underdense amorphous InGaZnO4 of density 5.53 g/cm³, O atom (neighbours Ga at 1.85 Å (which has 4 O), Zn at 1.93 Å (4 O), In at 2.11 Å (5 O), Zn at 2.41 Å (5 O)), defect-free, quenched sample 2, 1 eV broadening, energy scale calibrated to ZnO's measured peak | r2SCAN with a full core hole (remark: such values missed their lab check; a learned potential made the glass) | onset of the O K-edge absorption (where the cross-section reaches 0.25 Mb): 532.08 eV | centroid of the O K-edge absorption (over 528 to 548 eV): 538.67 eV | peak energy of the O K-edge absorption (1st of 3 peaks): 533.5 eV | peak energy of the O K-edge absorption (2nd of 3 peaks): 536.7 eV | peak energy of the O K-edge absorption (3rd of 3 peaks): 540.0 eV